{"formula": "FeSbTe", "sg": "P21/c", "case": "+1.5% uniaxial strain parallel to [100]", "xc": "HSE06", "longest Fe bond length in the first coordination shell [Å]": 2.619, "average strain perpendicular to the loading direction [%]": -0.282}
{"formula": "FeCo4Pd2Pt3", "sg": "Pmm2", "case": "at 15 GPa", "xc": "PBEsol", "longest Fe bond length in the first coordination shell [Å]": 2.635, "dilatation ΔV/V [%]": -5.445}
{"formula": "sodium iron trifluoride", "sg": "Cmcm", "case": "+1% uniaxial strain parallel to [010]", "xc": "PBEsol", "longest Fe bond length in the first coordination shell [Å]": 2.091, "average strain perpendicular to the loading direction [%]": -0.380}
{"formula": "Pd4RuFe5", "sg": "Cmmm", "case": "-1% biaxial strain parallel to (100)", "xc": "PBEsol", "longest Fe bond length in the first coordination shell [Å]": 2.706, "out-of-plane strain ε⊥ for the (100) orientation [%]": 1.213}
{"formula": "C5FeO5", "sg": "C2/c", "case": "+1% biaxial strain in the (001) plane", "xc": "HSE06+D3", "longest Fe bond length in the first coordination shell [Å]": 1.799, "out-of-plane strain ε⊥ for the (001) orientation [%]": -1.030}
{"formula": "Fe2Pd3Pt2Ni", "sg": "Amm2", "case": "-4.5% uniaxial strain along [010]", "xc": "PBEsol", "longest Fe bond length in the first coordination shell [Å]": 2.685, "average strain perpendicular to the loading direction [%]": 1.433}
{"formula": "MnFe5Pd2", "sg": "Pmmm", "case": "-2% biaxial strain in the (001) plane", "xc": "r2SCAN", "longest Fe bond length in the first coordination shell [Å]": 3.358, "out-of-plane strain ε⊥ for the (001) orientation [%]": 3.667}
{"formula": "C10H10Fe", "sg": "P21/c", "case": "P = 2 GPa", "xc": "HSE06+D3", "longest Fe bond length in the first coordination shell [Å]": 2.042, "dilatation ΔV/V [%]": -12.30}
{"formula": "Ni5PdFe2", "sg": "Pbam", "case": "-1% biaxial strain parallel to (001)", "xc": "PBEsol", "longest Fe bond length in the first coordination shell [Å]": 2.577, "out-of-plane strain ε⊥ for the (001) orientation [%]": 1.212}
{"formula": "ordered Fe2Si1.5Ge1.5", "sg": "C222", "xc": "r2SCAN", "longest Fe bond length in the first coordination shell [Å]": 2.929}
{"formula": "Ga3Fe13", "sg": "Amm2", "case": "P = 10 GPa", "xc": "r2SCAN", "longest Fe bond length in the first coordination shell [Å]": 3.075, "dilatation ΔV/V [%]": -5.273}
{"formula": "Ag2FeSc6", "sg": "Amm2", "xc": "PBEsol", "longest Fe bond length in the first coordination shell [Å]": 2.783}